At the DFT-HSE06 level, Li on Mg's site next to interstitial H in MgO in Fm-3m (charge -1, spin 1/2, about C3v symmetry, nucleus: Mg with 6 O at 1.98 to 2.12 Å, 3.62 Å from the atom with the most spin, mean of 3 alike) (remark: this charge is never the stable one) shows a ²⁵Mg quadrupolar coupling constant CQ of -6.89 MHz, an EFG asymmetry (Vxx − Vyy)/Vzz of 0.00, an atomic spin population (Voronoi partitioning) of 0.005 electrons, a Ns↑ − Ns↓ in the atom's PAW sphere of 0.001 electrons, a p-projected spin magnetization within the atom's PAW sphere of 0.001 electrons and an atomic d spin population ρd (PAW sphere) of 0.001 electrons.